r2SCAN run on Rh10GeAs4 (space group R-3m), (11-20) surface plane finished: vacuum work function = 4.8 eV
r2SCAN run on SrAg2In2 (space group Pnma), (302) surface plane finished: vacuum work function = 3.7 eV
r2SCAN run on Ti3Mn2Rh (space group P-3m1), (10-12) surface finished: vacuum work function = 4.4 eV
r2SCAN run on Y4ZrN5 (space group I4/m), (001) surface plane finished: vacuum work function = 1.8 eV
r2SCAN run on TaNb2C3 (space group Immm), (010) surface plane finished: vacuum work function = 3.6 eV
r2SCAN run on Gd2Al3 (space group R-3m), (0001) surface plane finished: vacuum work function = 3.0 eV
r2SCAN run on Lu2CoAl3 (space group P63/mmc), (10-10) surface finished: vacuum work function = 3.4 eV
r2SCAN run on Hf3InN (space group Cmcm), (010) surface plane finished: vacuum work function = 4.8 eV
r2SCAN run on TiW2Re (space group Immm), (112) surface plane finished: vacuum work function = 4.8 eV
PBEsol run on Zr2N (space group P42/mnm), (211) surface plane finished: vacuum work function = 3.2 eV
PBEsol run on Hf3Ti2Ge3 (space group P63/mcm), (10-11) surface plane finished: vacuum work function = 3.7 eV
r2SCAN run on LaNiGe2 (space group Cmcm), (110) surface plane, spin-paired calculation finished: vacuum work function = 2.9 eV
r2SCAN run on Ti6Ir7Ga16 (space group Fm-3m), (100) surface finished: vacuum work function = 4.6 eV
r2SCAN run on Sc2Ir5GaB2 (space group P4/mbm), (311) surface plane finished: vacuum work function = 4.6 eV
r2SCAN run on Ti2CuSi2 (space group C2/m), (112) surface plane finished: vacuum work function = 4.7 eV
r2SCAN run on ScTiB4 (space group P6/mmm), (10-12) surface plane finished: vacuum work function = 4.0 eV